3C-SiC in F-43m, Pb on C's site, neutral
functional: PBEsol
distance from Pb to Si (the 4 nearest Si): 2.31 Å
stretching force constant between Pb and Si (the 4 nearest Si): 16.0 eV/Å²